At the PET-OMAD-S (machine-learned potential) level, a neutral In-on-Rh antisite in Y3Rh2AuIn3 (P31m) (27-atom cell, from the pure elements) shows a formation energy of 0.53 eV.